Computed values

ZrNb2AlC2 (P63/mmc)
functional: BEEF-vdW
density of states N(E) averaged over approximately EF ± 0.4 eV: 0.314 states/eV per atom

AsFCl₂ (Cm, No. 8)
functional: rVV10
remark: without LO-TO splitting
highest-frequency Γ mode without LO–TO splitting: 499 cm-1

Ga₃MgO (Pm3̄m, No. 221)
functional: RPA@r²SCAN
formation enthalpy: -0.16 eV per atom

SnHfS₄ (Cm, No. 8)
functional: HSE06+D3(BJ)
theoretical VBM–CBM gap: 1.81 eV

Mg₂SeTe (P3m1, No. 156)
functional: HSE06
remark: without LO-TO splitting
highest-frequency Γ mode without LO–TO splitting: 293 cm-1

NiRh₂ScB (P4/mmm, No. 123), (110) in-plane biaxial strain of +3%
functional: HSE06
wavenumber of the lowest-lying optical phonon at the Brillouin zone centre (negative if imaginary): 114.3 cm-1

PbSnZn₂Sb₄ (I4̄, No. 82), pressure: 6 GPa
functional: r²SCAN+SOC
V/N: 29.0 Å^3/atom

K3F2Br (Immm), +1.5% uniaxial strain along [100]
functional: r²SCAN+rVV10
E_strain: 0.379 meV atom⁻¹
uniaxial stress (tension positive): 0.328 GPa